Calculated properties

first reaction intermediate formed when HF breaks the Al-As bond of Al(OH)2(H2O)-AsH2 (a model cluster for AlAs) in water, 3 further explicit waters, etchant at 1 mol/L, a path on which the metal first binds the new group; at this point: with the bond whole and a new group other than water on the metal
functional: ωB97M-V/SMD//B3LYP-D4
Wiberg bond index of the Al–As bond to the leaving group: 0.86
IAO-derived charge of the aluminum center: 1.35 e
charge of the departing As atom in the intrinsic atomic orbital basis: -0.29 e
WBI(Al–F, new bond): 0.55

the third transition state in the aqueous cleavage of the Al-As bond of AlCl2(H2O)-AsH2 (a cluster model of AlAs) by HCl, 3 further explicit waters, etchant at 1 mol/L, its parts already together, a path on which the metal first binds the new group; at this point: Al-As breaks
functional: ωB97M-V/SMD//B3LYP-D4
remark: the vibrations don't confirm a saddle
Wiberg bond index of the Al–As bond to the leaving group: 0.11
IAO-derived charge of the aluminum center: 1.07 e
charge of the departing As atom in the intrinsic atomic orbital basis: 0.14 e